Simulation summary

With HISS, we obtain for a missing Si atom near the SiO2/4H-SiC(1-100) interface (in 4H-SiC, 5.6 Å from interface 2, site coordinated by 4 C) (remark: one site in one model; a metastable level in HSE06; the defect moves or rebonds away from this site; the same calculation in HSE06 missed its lab check) an E_t − E_v (+1/0), 4H-SiC of 2.43 eV and an E_t − E_v (0/-1), 4H-SiC of 2.00 eV. Calculations on an extra hydrogen atom in an interstitial position near the Al2O3/SiC(0001) boundary (4H polytype) (2.5 Å into the 4H-SiC from interface 2, the C face, (000-1), of 4H-SiC against Al2O3, bonded to 1 C + 1 Si at charge +1, bonded to 1 C at charge -1) with TASK (remark: one site in one model; the same calculation in HSE06 missed its lab check) yield an E_t − E_v (+1/-1), 4H-SiC of 1.70 eV.